With LAK on r2SCAN geometries, we obtain for a Zn atom (bonded to 4 O; 3.53 Å from the defect) at an O vacancy holding two H (charge 0; as two H on metals; the missing O was bonded to 2 In and 2 Zn; nearest metals In at 1.9 Å, In at 2.2 Å, Zn at 2.3 Å, Zn at 2.3 Å and Ga at 3.4 Å) in InGaZnO<sub>4</sub> (amorphous, low density, 5.24 g/cm³) (remark: such values missed their lab check; a learned potential made the glass) a ⁶⁷Zn quadrupole coupling C_Q (eQV_zz/h) of -38.1 MHz.